Calculated properties

| Compound | Case | Functional | Remark | avg. Ni-Ta bond length, deposit–substrate [angstrom] | avg. Si-Ta bond length, deposit–substrate [angstrom] |
|---|---|---|---|---|---|
| interface between MnP-type NiSi(010) and a thin melt-quenched Ta overlayer | layer areal density 26 atoms/nm², average of 2 samples, 114 Å² in-plane cell | DFT (r2SCAN) | a learned potential made the layer | 2.87 | 2.69 |